First-principles data

1. orthorhombic Mg$_{5}$TiAl$_{2}$ (#21): r2SCAN meta-GGA average bond length from Mg to its 12 closest atoms 3.041 Å